{"formula": "RuRh2Al3", "sg": "P-3m1, No. 164", "xc": "PET-OMAD-S (machine-learned potential)", "bulk modulus [GPa]": 195}